With MACE-MPA-0 (machine-learned potential), we obtain for Zr2TiNbGe2 (space group P-4m2, no. 115) a highest zone-centre vibration of the computed cell of 264.6 cm⁻¹ and an energy of mixing from ZrTiGe and ZrNbGe in the P4/nmm structure of -10.80 meV/atom.
Calculations on In2PbGeTe2 (space group Cm, no. 8) with r²SCAN+rVV10 yield a highest zone-centre vibration of the computed cell of 228.4 cm⁻¹ and an energy of mixing from InGeTe and InPbTe in the R-3m structure of -3.776 meV/atom.
With HSE06, we obtain for Be2Zn4Se2Te3S (space group Cm, no. 8) a highest zone-centre vibration of the computed cell of 533.4 cm⁻¹ and an energy of mixing from BeZn2SeTe2 and BeZn2SeS2 in the P3m1 structure of 1.847 meV/atom.
With MACE-MPA-0 (machine-learned potential), we obtain for TaAu2Ga (space group Cmmm, no. 65) a highest zone-centre vibration of the computed cell of 129.7 cm⁻¹.
Calculations on KNa2TlBrCl3 (space group Pm) with HSE06 yield a highest zone-centre vibration of the computed cell of 165.6 cm⁻¹ and an energy of mixing from KNa2TlCl4 and KNa2TlBr4 in the P2/m structure of 3.169 meV/atom.
Calculations on AuLiCuPSe4 (space group I-4) with MACE-MPA-0 (machine-learned potential) yield a highest zone-centre vibration of the computed cell of 304.2 cm⁻¹.
With PBEsol, we obtain for KLiBe2P2 (space group C2/m, no. 12) a highest zone-centre vibration of the computed cell of 648.2 cm⁻¹.
Calculations on MgCd2HgSSe3 (space group Pm, no. 6) with HSE06 yield a highest zone-centre vibration of the computed cell of 310.3 cm⁻¹ and an energy of mixing from Cd3HgSSe3 and Mg3HgSSe3 in the Amm2 structure of 0.904 meV/atom.